DFT (LDA) gives a two-dimensional (2D) nanosheet of monoclinic HfSSe (space group No. 11) (layer count 3) an ionization potential (IP) of 6.01 eV.

DFT (LDA) gives a (001) surface slab of CsI (t ≈ 8 Å, outermost Cs atoms replaced with K) an ionization potential (IP) of 5.84 eV.